DFT results

non-crystalline InGaZnO₄ formed by cooling at 3 kelvin per picosecond, O atom (bonded to 2 In and 1 Ga; 3.92 Å from the defect) at interstitial H (charge -1; as H on metal; nearest metals Zn at 1.7 Å, In at 2.0 Å, Ga at 2.4 Å, Zn at 3.0 Å and Ga at 3.1 Å) by r²SCAN (remark: such values missed their lab check; a learned potential made the glass; usually not the lowest form at this charge; the sign means little, as η is near 1) => nuclear quadrupole coupling constant C_Q of ¹⁷O 4.52 MHz, quadrupole asymmetry parameter η 0.98